Simulation summary

GeSi5 (P-3m1) / DFT-r2SCAN / lattice constant a: 3.873 Å / unit-cell parameter c: 18.95 Å / D_calc: 2.873 g/cm³ / nearest-neighbor distance averaged over all atoms: 2.364 Å / min. Si–1NN distance: 2.355 Å / maximum distance from Si to its first-shell neighbors: 2.396 Å
Nb2PdPtGe2 (Pmc2_1) / DFT-PBEsol / lattice constant a: 3.881 Å / unit-cell parameter b: 7.518 Å / unit-cell parameter c: 6.431 Å / D_calc: 11.20 g/cm³ / nearest-neighbor distance averaged over all atoms: 2.525 Å